First-principles data

gas-phase dissociative ionization e⁻ + Sb(vinyl)Cl2 → SbCl2⁺ + C2H3 + 2 e⁻; B2GP-PLYP-D3(BJ)//ωB97X-D3(BJ) (remark: not checked against measurements); thermochemical threshold at 0 K 11.12 eV
the gas-phase dissociative ionization e⁻ + HfClBr2 → HfClBr + Br⁺ + 2 e⁻; ωB97M-V//ωB97X-D3(BJ) (remark: not checked against measurements; spin-contaminated); thermochemical threshold at 0 K 15.98 eV
the gas-phase ion-pair formation e⁻ + C2F5Cl → CF2ClCF2⁺ + F⁻ + e⁻, parent molecule: chloropentafluoroethane; r2SCAN-D4//ωB97X-D3(BJ) (remark: not checked against measurements); thermochemical threshold at 0 K 10.79 eV
gas-phase dissociative ionization e⁻ + ZrF4(SMe2) → ZrF3(SMe2)⁺ + F + 2 e⁻; B2GP-PLYP-D3(BJ)//ωB97X-D3(BJ) (remark: not checked against measurements); thermochemical threshold at 0 K 12.54 eV
gas-phase dissociative ionization e⁻ + Zr(NH2)(NMe2)2 → Zr(NH2)(NMe2)⁺ + NMe2 + 2 e⁻; ωB97M-V//ωB97X-D3(BJ) (remark: not checked against measurements); thermochemical threshold at 0 K 9.60 eV
gas-phase dissociative electron attachment e⁻ + GaCl2(NHtBu) → GaCl(NHtBu) + Cl⁻; B2GP-PLYP-D3(BJ)//ωB97X-D3(BJ) (remark: not checked against measurements); thermochemical threshold at 0 K 0.80 eV
gas-phase dissociative ionization e⁻ + HiPr-fmd → (CH3)2CHNHCHNC(CH3)2 + H⁺ + 2 e⁻, parent molecule: N,N'-diisopropylformamidine; B2GP-PLYP-D3(BJ)//ωB97X-D3(BJ) (remark: this method's mean absolute error is over its lab check's limit); thermochemical threshold at 0 K 17.17 eV
gas-phase dissociative electron attachment e⁻ + Si(iPr)Cl2 → Si(iPr)Cl + Cl⁻; ωB97M-V//ωB97X-D3(BJ) (remark: not checked against measurements); thermochemical threshold at 0 K -0.27 eV